First-principles data

Formula  Symmetry  Case  Functional  Remark  Result
hydroxylated monoclinic HfO2(-111), with 2.3 terminal OH and 2.3 bridging OH per nm²  -  reacted acetic acid (split into C2H3O2 (on Hf) and H (on O)), coverage 0.76 per nm²  r2SCAN on r2SCAN+rVV10 geometries  other products may be lower  ΔE_vac relative to the adsorbate-free surface -0.58 eV
indium gallium zinc oxide  P2/m  N(O) center, with its cations ordered, on the O site with 2 Ga + 2 Zn neighbours at a mean 1.99 Å, net spin 1 μB at charge +2 and 2 μB at charge +1, in a metastable form at charge +1  DD-r2SCAN  one charge is never the lowest (negative U)  trap level Et − Ev (+/2+) 3.70 eV; trap depth Ec − Et (+/2+) 0.39 eV
4H-SiC  P63mc  interstitial B, in its lowest form at each charge  DD-r2SCAN  not checked against measurements  trap level Et − Ev (+/2+) 1.62 eV; d(ET − EV)/dp, +2/+1 level -1 meV/GPa; pressure coefficient of the (+2/+1) transition level relative to the conduction band, as depth below the CBM 4 meV/GPa
rutile TiO2 with 1 Sc for Ti and 1 interstitial Li in 8 formula units  -  lowest arrangement found, stress-free, space group P1, the ideal rutile cell's axes a ≤ b, single domain at 0 K and fixed strain  GGA-PBEsol  the same calculation in r2SCAN+rVV10 missed its lab check; functionals disagree on whether it's polar; the cell is polar, so this may be a frozen ferroelectric's response; undoped rutile TiO2 comes out much too soft  εr along c between E = −1 and +1 MV/cm 136; field-induced polarisation along c at 1 MV/cm, stiffer sense 10.15 μC/cm²; stored energy per unit volume at 1 MV/cm applied along c in the stiffer sense 4.86 J/cm³; induced polarization at 1 MV/cm in the softer direction along the c axis 13.73 μC/cm²; electrostatic energy density stored under a field of 1 MV/cm applied in the softer sense of the c axis 7.29 J/cm³
Ir(CO)₃⁻ + CO channel of dissociative attachment to Ir(CO)₄ in the gas phase  -  -  PBE0-D3(BJ)//ωB97X-D3(BJ)  not checked against measurements  thermochemical threshold Eth(0 K) -1.01 eV
thermal ALD of Rh on Rh(111) from RhF6, then CH3OH  -  doses: 10 Pa for 2 s then 100 Pa for 10 s, with 5 s purges  a mean-field microkinetic model on r2SCAN+rVV10//rev-vdW-DF2 (worse than guessing on published processes)  this model missed its lab check; saturation is unsure, as dense layers rebuild the surface; the slab's lower magnetic state isn't used; the window has gaps  upper temperature limit of the ALD window (scanned from 50 to 400 °C) 350 °C
reaction RuCp2* → Ru(Cp)* + (Cp)* on Ru(0001) precovered with 1.9 (Cp) per nm²  -  1.59 nm² cell  rev-vdW-DF2  DFT didn't follow the whole path  length of the breaking Ru-C bond in the transition state 2.17 Å; TS imaginary mode frequency with a frozen slab (absolute value) 113 cm-1; Q_ads^TS (Bader, net) -0.41 e; ZPE correction to the forward barrier -0.18 eV
pristine TiN(100) compared to amorphous Si₃N₄ bearing NH₂ (4.3 nm⁻²) and NH (4.3 nm⁻²)  -  initial uptake of tricarbonyl(trimethylenemethane)ruthenium after the inhibitor N,N-dimethylaniline (100 Pa; a layer with a one-molecule gap in each cell wherever it stays), precursor at 10 Pa  transition-state theory on optB88-vdW//r2SCAN+rVV10 (no better than guessing on published processes)  r2SCAN+rVV10 missed its lab check on sticking probabilities; first steps on ideal surfaces, not a film's selectivity; one patch of a glass that a learned potential made; the limits are for a further step that takes 1 s or no time; the slab has a lower form; this approach missed its lab check on selectivity  lower bound of log10 of the TiN(100)-to-Si₃N₄ uptake-rate ratio at 150 °C 5.0; lower bound of log10 of the TiN(100)-to-Si₃N₄ uptake-rate ratio at 250 °C 1.6; lower bound of log10 of the TiN(100)-to-Si₃N₄ uptake-rate ratio at 350 °C -0.8; upper limit of the common logarithm of the ratio of the uptake rate on the (100) surface of TiN to that on Si₃N₄ at 150 °C 11.7; upper limit of the common logarithm of the ratio of the uptake rate on the (100) surface of TiN to that on Si₃N₄ at 250 °C 11.2; upper limit of the common logarithm of the ratio of the uptake rate on the (100) surface of TiN to that on Si₃N₄ at 350 °C 9.0
CHF3 adsorbed on fluorinated α-Al2O3(0001), with 15.3 bridging F per nm²  -  coverage 0.73 per nm², intact  ωB97M-V//r2SCAN+rVV10  not checked against measurements  binding energy to the surface (negative if bound) -0.21 eV
clean W(110)  -  reaction Mo(NMe2)4 → C8H23MoN4* + H* (by C-H scission; Mo(NMe2)4 = tetrakis(dimethylamido)molybdenum) at a full inhibitor layer of acetic acid (bound by AcOH → C2H3O2* + ½ H2; 7.4 per nm²), less one molecule per cell,, 1.48 nm² cell  optB88-vdW//r2SCAN+rVV10  not checked against measurements; an unconfirmed saddle; the inhibitors move aside, over an unknown barrier  energy of the transition state with respect to the separated reactants 1.64 eV; activation barrier from the adsorbed state 2.24 eV; change in transition-state energy due to the inhibitor (inhibited − uninhibited, most favorable site on each) 5.28 eV
bare Al(111)  -  surface Al atom (bonded to 6 Al, and to Cl of the adsorbate; 0.4 Å above the adsorbate-free surface's top heavy atom) beside reacted SiH2Cl2 (split into ClH2Si (on Al) and Cl (on Al)), coverage 0.91 per nm²  r2SCAN ΔSCF on r2SCAN+rVV10 geometries  its lab check passed, but had no case like this; other products may be lower  BE(Al 2p3/2) relative to the Fermi edge with single-line experimental calibration 73.05 eV; Al 2p3/2 core-level shift with respect to the substrate line 0.39 eV; Al 2p3/2 CLS in the initial-state approximation, relative to the substrate peak 0.34 eV; core-hole screening contribution to the Al 2p3/2 BE shift relative to the substrate signal 0.05 eV
wurtzite Al₀.₆₇Sc₀.₃₃N:Zn (6.25% of cation sites) with compensating N vacancies (2.08% of N sites)  -  stress-free, one quasi-random Al29Sc16Zn3N47 cell, single domain  DFT-LDA  not checked against measurements  C11 285 GPa; C12 148 GPa; C13 132 GPa; C33 179 GPa; C44 89 GPa
dimerized Si₀.₅Ge₀.₅(100)-(2×1) with all dimer atoms singly capped by fluorine  -  etch step (*Ge)(*Si)SiF2 + HF(g) → (*Ge)SiF3 + *SiH (HF breaking the Si-Si back bond; once the site has reacted with 1 F2), at the Si that starts bonded to F at 1.59, F at 1.59, Si at 2.34 and Ge at 2.38 Å, whose 2.34 Å bond breaks, 1.22 nm² cell  r2SCAN+rVV10  this method missed its lab check on barriers; one random arrangement of the alloy  activation energy from the adsorbed state 1.46 eV; energy of the transition state with respect to the infinitely separated reactants 0.93 eV; reverse barrier 2.24 eV
beta-trisilicon tetranitride  -  P(Si)–O(N) pair, charge -1, spin 1/2, on the N site with 3 Si at a mean 1.73 Å, about C1 symmetry, nucleus: Si with 4 N at 1.72 to 1.74 Å, 2.58 Å from the atom with the most spin  HSE06 hybrid DFT  this charge is never the stable one; the isotropic part lacks core polarization  ²⁹Si isotropic hyperfine coupling constant -10.0 MHz; silicon-29 dipolar hyperfine coupling constant (A∥ − A_iso)/2 -2.13 MHz
NiAs-type rhodium monotelluride  -  r2SCAN structure  r2SCAN+SOC + Boltzmann transport with a constant relaxation time  the same calculation in r2SCAN missed its lab check on Hall coefficients for a constant mean free path; the mean Hall coefficient's sign depends on the scattering that is assumed  low-field Hall coefficient R0 for H ∥ a at T = 295 K 1.00 ×10⁻¹⁰ m³/C; low-field ordinary Hall coefficient RH at 295 K for B ∥ c -1.42 ×10⁻¹⁰ m³/C; orientationally averaged weak-field ordinary Hall coefficient at 295 K 0.194 ×10⁻¹⁰ m³/C
cleavage of the Ge–Ge bond in the Ge cluster model Ge(OH)₃-GeH₃ by aqueous OH⁻  -  3 further explicit waters, etchant at 1 mol/L, associative path  ωB97M-V/SMD//B3LYP-D4  this method missed its lab check; ωB97M-V's barriers for Ge and SiGe are far above those from measured etch rates  gas-phase ΔEel part of the activation Gibbs energy at 25 °C -94.5 kJ/mol; implicit-solvent correction to the activation free energy at 25 °C 108.5 kJ/mol; zero-point correction to the Gibbs free energy barrier at 25 °C 3.0 kJ/mol; ΔH‡_thermal (25 °C, excl. ZPE) -5.1 kJ/mol; activation entropy term −TΔS‡ at 25 °C 65.5 kJ/mol
shorted capacitor of wurtzite Al0.67Sc0.33N (0001) on Pt(111) and under Al(111)  -  8 cation planes thick, ordered alloy with zigzag chains of the rarer cation, fcc Pt and fcc Al strained to fit the film, abrupt single-domain model, at the bottom electrode  spin-polarized r2SCAN+rVV10 on geometries relaxed without spin  the same calculation in r2SCAN+rVV10 missed its lab check; an electrode reconstructed; includes any change in the interface's bonding  Φn(P away from electrode) − Φn(P toward electrode) -0.53 eV
anatase (TiO₂)_8 containing 1 substitutional Zr at Ti positions  -  (101) film at -2% biaxial strain, space group Cm, the ideal anatase cell's axes  PBEsol on r2SCAN+rVV10 geometries  not checked against measurements  mean Born effective charge Z*aa of Ti 6.19 e; average Ti Born charge Z* parallel to b 6.66 e; mean titanium Born dynamical charge along c 5.48 e; mean Born effective charge Z*aa of Zr 5.77 e; average Zr Born charge Z* parallel to b 6.01 e; mean zirconium Born dynamical charge along c 5.76 e
amorphous SiO₂ bearing 4.1 silicon-bound CH₃ groups per square nanometer  -  N atom (in a molecule with no bond to the surface; bonded to 2 H and C; donating an H bond to O) of intact adsorbed (3-aminopropyl)triethoxysilane, coverage 0.69 per nm²  HSE06 ΔSCF on r2SCAN+rVV10 geometries  not checked against measurements; one small patch, and a learned potential made the glass  core-level N 1s binding-energy shift (relative to N bonded to 2 H and C in gaseous APTES) -1.21 eV
layered hexagonal (held flat) AlN with In on 16.7% of the cation sites  -  clamped to the wurtzite phase's (0001) plane at +1% biaxial strain, one quasi-random Al40In8N48 cell  r2SCAN+rVV10  -  average Bader charge of Al 2.52 e; average Bader charge of In 1.64 e; average Bader charge of N -2.37 e
the reaction SiN(CH3)2* → N(CH3)2* + Si* on Si-terminated hexagonal MoSi2(10-11)  -  -  harmonic transition-state theory on RPBE//rev-vdW-DF2  -  log10 of the rate constant of the forward reaction in s⁻¹ at 200 °C 2.1; log10 of the rate constant of the forward reaction in s⁻¹ at 300 °C 3.8; log10 of the rate constant of the forward reaction in s⁻¹ at 400 °C 5.0; log10(k_rev/s⁻¹) at 300 °C, per site at unit coverages 6.5
the Ir-rich antiphase boundary on (1 0 0) with displacement vector 1/2[1 -1 1] in CsCl-type IrAl  -  -  r2SCAN meta-GGA  -  largest void radius, taken to atomic centers with no atomic radius subtracted 1.79 Å
sinoite (disilicon dinitride oxide)  -  Fe(Si) center, charge 0, spin 2, about C1 symmetry, nucleus: Fe with 1 O at 1.77 Å and 3 N at 1.81 to 1.88 Å, part of the defect and with the most spin  r2SCAN on HSE06 geometries  transition-metal guests' couplings missed their lab check; the orbital term is left out, and may be large  isotropic component of the ⁵⁷Fe A tensor -11.3 MHz; anisotropic ⁵⁷Fe hyperfine coupling constant b (A∥ = a + 2b) 2.48 MHz
SiOC(CF3)(CHC(CF3)(O)) adsorbed on Ir(211)  -  -  optB88-vdW//rev-vdW-DF2  the same calculation in rev-vdW-DF2 missed its lab check  formation energy with respect to gaseous H₂O, CH₄, SiH₄, HF and H₂ 4.84 eV
gaseous Si(OMe)3(OPh)  -  name: trimethoxy(phenoxy)silane  PBE0-D3(BJ)//ωB97X-D3(BJ)  not checked against measurements  VIE 8.31 eV; first adiabatic ionization energy 7.82 eV
a-In₂O₃  -  In atom (bonded to 6 O; 3.58 Å from the defect) at an O vacancy (charge +2; the missing O was bonded to 4 In; nearest metals In at 2.2 Å, In at 2.5 Å, In at 2.9 Å, In at 3.0 Å and In at 3.6 Å)  LAK on r2SCAN geometries  such values missed their lab check, which had only other elements; a learned potential made the glass  C_Q (e²qQ/h) of ¹¹⁵In -155 MHz
antipolar orthorhombic ZrO₂ (Pbca) with 3.12 cat.% Y, 3.12 cat.% Ga and charge-compensating oxygen vacancies (1.56% of O sites)  -  stress-free, one quasi-random Zr30YGaO63 cell  r2SCAN+rVV10  -  effective coordination number of Y 6.9; average bond length of Y 2.276 Å; effective coordination number of Zr 6.7; average bond length of Zr 2.146 Å; effective coordination number of Ga 4.9; average bond length of Ga 1.967 Å
bare Mo(110)  -  reaction MoCp2H2 → MoH(C5H5)2* + H* (MoCp2H2 = bis(cyclopentadienyl)dihydridomolybdenum), 1.12 nm² cell, gas at 10 Pa  transition-state theory on optB88-vdW//r2SCAN+rVV10  r2SCAN+rVV10 missed its lab check on sticking probabilities; a lower path may exist; the product isn't quite the equation's; the saddle may be that of another motion  lg(k_rev/s⁻¹), T = 250 °C 3.3
gas-phase dissociation nPrCOOH → CH3CH2CHC(O)OH + H  -  parent molecule: butyric acid  B2GP-PLYP-D3(BJ)//ωB97X-D3(BJ)  not checked against measurements  ΔE_diss(0 K) 3.89 eV
the reaction CHCHCHCHC* → CCHCHCHC* + H* on Ni/Si-terminated NiSi(010) (axes b < a < c)  -  -  r2SCAN+rVV10//rev-vdW-DF2  the same calculation in rev-vdW-DF2 missed its lab check; the surface itself rearranges  intrinsic activation energy of the surface step, from the adsorbed reactant 1.44 eV
gas-phase dissociative ionization e⁻ + Rh(Me-amd)(cod) → Rh(cod) + Me-amd⁺ (rearranged) + 2 e⁻  -  Me-amd: N,N'-dimethylacetamidinato, cod: 1,5-cyclooctadiene  ωB97M-V//ωB97X-D3(BJ)  not checked against measurements  thermochemical threshold Eth(0 K) 11.99 eV
an isolated pair of neutral Br and Tl atoms  -  lowest electronic state found, the interaction energy over the bare nuclei's repulsion  scalar-relativistic r2SCAN  not checked against measurements  interatomic screening function at 0.8 Å separation 0.0125; interatomic screening function at 0.9 Å separation 0.00867; interatomic screening function at 1 Å separation 0.00601